According to DFT (r2SCAN), TlCoF5 in C2/c has a net moment of 0.00 μB/atom. According to DFT (r2SCAN), Sc2SeS in R-3m has an energy of formation of -1.98 eV/atom. According to r2SCAN+rVV10, Te3SeO8 in P-1 has a net moment of 0.00 μB/atom. At the DFT (r2SCAN) level, ZrSn2O6 in P-31m shows an energy of formation of -2.40 eV/atom. According to r2SCAN+U, Al4Cr2O9 in P-3c1 has a largest atomic moment of 2.41 μB, a magnetisation of 0.00 T and a lead of parallel spins over the best other order of -30.5 meV per magnetic atom. At the vdW-DF3-opt2 level, BaZnPb in P63/mmc shows a net moment of 0.00 μB/atom. At the r2SCAN+U level, Fe3(P2O7)2 in P21/c shows a lowest optical vibration of 114 cm⁻¹. At the HSE06 with 32% exact exchange level, MgZn2Se3 in Cc (share: 32) shows a band gap by HSE06 with 32% exact exchange of 3.10 eV. At the r2SCAN+rVV10 level, AuTl2Bi in Cmcm shows a bulk modulus of 42 GPa. According to r2SCAN+rVV10, Cs2Sb4S7 in C2/c has a net moment of 0.00 μB/atom. According to OFR2, CaHf2Ir3 in P4/mmm has an energy of formation of -0.82 eV/atom. According to r2SCAN+U, MgVO2 in R-3m has a largest atomic moment of 2.18 μB, a magnetisation of 0.00 T and a lead of parallel spins over the best other order of -257 meV per magnetic atom. According to hybrid DFT (HSE06), RbBiZnTe3 in Cmcm has an energy of formation of -0.65 eV/atom. According to G₀W₀@r2SCAN, Zr4CN3 in R-3m has a lifetime of electrons at 2 eV by G0W0 of 6.7 fs, an inelastic mean free path of electrons at 2 eV by G0W0 of 5.6 nm, an inelastic mean free path of electrons at 5 eV by G0W0 of 0.9 nm, a lifetime of holes at 2 eV by G0W0 of 12.6 fs and an inelastic mean free path of holes at 2 eV by G0W0 of 7.4 nm. According to DFT (r2SCAN), a (11-20)-oriented surface of Rh3CuAl2 in P-3m1 has a work function of 4.81 eV. At the r2SCAN+rVV10 with the gap of HSE06, with independent particles level, Sn3WO6 in C2/c shows a highest principal long-wave refractive index of 2.41 and an energy of the single oscillator that stands for its dispersion of 5.6 eV.